Compound; Space group; System; Theory; Remark; Result
palladium difluoride; Pa-3; In atom occupying a Pd lattice site, 1-in-8 replacement; optB88-vdW; -; density of states within about 0.4 eV of the Fermi energy 0.702 states/eV per atom
LiBaP; P63/mmc; neutral Li vacancy defect, 24 atoms per supercell, pure elements as reference; PBEsol+D3(BJ); doubtful: it includes the strain energy of another functional's geometry; defect formation energy 1.88 eV
IrAuSn4 (101) surface; P4/mmm; film thickness 15.0 Å; HISS; -; calculated energy gap 0.00 eV
Sn3Se4 (001) surface; C2/m; film thickness 6.2 Å; r²SCAN; -; valence band maximum below the vacuum level 5.08 eV
ilmenite-type nickel titanium oxide; -; Au atom occupying a Ti lattice site, 1-in-8 replacement; LDA+U; -; calculated occupied-unoccupied gap 0.000 eV
Cr6AlP; Pm-3; Fe atom occupying a Cr lattice site, 1-in-24 replacement; r²SCAN; -; "unit-cell edge length a 4.488 angstrom; doped-site bond distance d_avg, averaged over the 14 nearest neighbours 2.608 angstrom; per-atom volume change ΔV/V_0 -0.294 %"
LaYRu2Si2; P4mm; -; PBEsol; -; "unit-cell edge length a 4.187 angstrom; length of lattice vector c 6.776 angstrom"
Nb4Mn4Ru4AlGa3; P-43m; -; PBEsol+DMFT; -; calculated energy gap 0.00 eV